Simulation summary

cubic lanthanum antimonide (LaSb) (space group F4̄3m) was studied in PET-OMat-S (machine-learned potential), where its total-energy difference E − E_Pm3̄m equals 279.0 meV/atom.